First-principles data

- an O vacancy with added NH near the interface of monoclinic HfO2(001) on amorphous SiO2, 0.7 Å into the monoclinic HfO2 from interface 1: r²SCAN (remark: one site in one model; the passivant doesn't stay bonded at the defect; the defect moves or rebonds away from this site; the same calculation in HSE06 missed its lab check) ε(+4/+3) − E_VBM (monoclinic HfO2) 0.37 eV